Formula	Space group	System	Theory	Calculated band gap [eV]	observed
Cd2HgZn2Te5	R3m	R3m order with 30% unlike pairs	SG4	0.25	-
N-Nb₂O₅	-	under biaxial strain of -3.6% in the (001) plane	M08-SO	6.64	Nb2O5 (phase not stated): band gap 3.4 eV (n-type)